Simulation summary

formula  symmetry  method  remark  calculated energy band gap [eV]
CrTiO3(OH)  Pmc21  r²SCAN+U  -  2.3
Bi6WO12  R-3  hybrid DFT (HSE06)  -  3.4
ZrPdSn  F-43m  hybrid DFT (HSE06)  -  0.7
TmAlO3  Pnma  hybrid DFT (HSE06)  4f levels left out  7.9